Simulation summary

V_O with 2 added H near the m-HfO2(001)/a-SiO2 interface, m-HfO2 side of interface 1, defect-interface separation 0.2 Å
functional: TASK
remark: one site in one model; one charge is only metastable; the passivant doesn't stay bonded at the defect; a nearby site is lower; a lower state of another sort isn't counted; includes a wider rearrangement of the stack; the same calculation in HSE06 missed its lab check
ε(+3/+2) − E_VBM (monoclinic HfO2): -0.48 eV